{"compound": "gallium nitride", "system": "S substitutional on N next to a Li substitutional on Ga (S_{N}–Li_{Ga}), charge 0, spin 1/2, about Cs symmetry, nucleus: Ga with 4 N at 1.93 to 1.94 Å, 1.94 Å from the atom with the most spin, mean of 2 alike", "method": "HSE06", "quadrupole coupling eQVzz/h of ⁶⁹Ga [MHz]": 11.5, "field-gradient asymmetry η": 0.70, "net spin on the atom (in its Voronoi cell) [electrons]": -0.007, "net s spin on the atom (in its PAW sphere) [electrons]": -0.006, "net p spin on the atom (in its PAW sphere) [electrons]": -0.011, "net d spin on the atom (in its PAW sphere) [electrons]": 0.009}